When Be-doped tetragonal (P42/nmc) ZrO2 with Be on 3.12% of cation sites and compensating vacancies on 1.56% of O sites (clamped to the polar phase's (001) plane at +2% biaxial strain, in its own lowest orientation, one quasi-random Zr31BeO63 cell) is calculated with r2SCAN+rVV10 (remark: this method missed its lab check; the tetragonal cell is distorted, and is tetragonal only on average), the energy above the polar Pca2_1 film is 5.8 meV per formula unit.
We ran HSE06 on r2SCAN+rVV10 geometries on antipolar orthorhombic (Pbca) ZrO2 with uncompensated vacancies on 3.12% of the O sites (clamped to the polar phase's (111) plane at +2% biaxial strain, in its own lowest orientation, Zr32O62 cell) (remark: not checked against measurements) and found that its energy above the polar Pca2_1 film is 4.2 meV per formula unit.